Computed values

With r²SCAN, we obtain for PtNiCo in Imm2 a n(Co 3d) per atom summed over filled states of 7.7, an E_F-referenced center of mass of the occupied Co 3d partial DOS of -2.78 eV, a n(Ni 3d) per atom summed over filled states of 8.8, an E_F-referenced center of mass of the occupied Ni 3d partial DOS of -2.07 eV, a n(Pt 5d) per atom summed over filled states of 9.0 and an E_F-referenced center of mass of the occupied Pt 5d partial DOS of -3.98 eV.

Calculations on SnTiAu2 in P4/mmm with r²SCAN yield a n(Au 5d) per atom summed over filled states of 9.7, an E_F-referenced center of mass of the occupied Au 5d partial DOS of -4.86 eV, a n(Ti 3d) per atom summed over filled states of 3.0, an E_F-referenced center of mass of the occupied Ti 3d partial DOS of -1.56 eV, a n(Sn 5s) per atom summed over filled states of 1.5 and an E_F-referenced center of mass of the occupied Sn 5s partial DOS of -7.78 eV.

Calculations on C5H4CuN3O in Pnma with r2SCAN+rVV10 yield a n(Cu 3d) per atom summed over filled states of 9.6, an occupied Cu 3d band center relative to the valence band maximum of -1.02 eV, a n(C 2p) per atom summed over filled states of 2.3, an occupied C 2p band center relative to the valence band maximum of -6.54 eV, a n(O 2p) per atom summed over filled states of 4.6 and an occupied O 2p band center relative to the valence band maximum of -5.73 eV.

Calculations on V4AgS8 in C2/m with r²SCAN yield a n(Ag 4d) per atom summed over filled states of 9.7, an E_F-referenced center of mass of the occupied Ag 4d partial DOS of -3.74 eV, a n(V 3d) per atom summed over filled states of 3.7, an E_F-referenced center of mass of the occupied V 3d partial DOS of -2.57 eV, a n(S 3p) per atom summed over filled states of 4.6 and an E_F-referenced center of mass of the occupied S 3p partial DOS of -3.32 eV.

Calculations on Sc5As4S in Immm with r²SCAN yield a n(S 3p) per atom summed over filled states of 4.8 and an E_F-referenced center of mass of the occupied S 3p partial DOS of -5.03 eV.

With r²SCAN, we obtain for Sn3AsP2 in I4/mmm a n(Sn 5s) per atom summed over filled states of 1.5, an E_F-referenced center of mass of the occupied Sn 5s partial DOS of -6.90 eV, a n(Sn 5p) per atom summed over filled states of 2.1, a n(As 4s) per atom summed over filled states of 1.6, an E_F-referenced center of mass of the occupied As 4s partial DOS of -10.99 eV and a n(As 4p) per atom summed over filled states of 3.6.

With r²SCAN, we obtain for Al2RuHf6 in P-62m a n(Hf 5d) per atom summed over filled states of 3.0, an E_F-referenced center of mass of the occupied Hf 5d partial DOS of -1.73 eV, a n(Ru 4d) per atom summed over filled states of 7.3, an E_F-referenced center of mass of the occupied Ru 4d partial DOS of -2.76 eV, a n(Al 3p) per atom summed over filled states of 2.4 and an E_F-referenced center of mass of the occupied Al 3p partial DOS of -2.34 eV.

Calculations on AlNb4C2 in Cmcm with r²SCAN yield a n(Nb 4d) per atom summed over filled states of 4.1, an E_F-referenced center of mass of the occupied Nb 4d partial DOS of -2.97 eV, a n(Al 3p) per atom summed over filled states of 2.2, an E_F-referenced center of mass of the occupied Al 3p partial DOS of -2.79 eV, a n(C 2p) per atom summed over filled states of 3.2 and an E_F-referenced center of mass of the occupied C 2p partial DOS of -4.28 eV.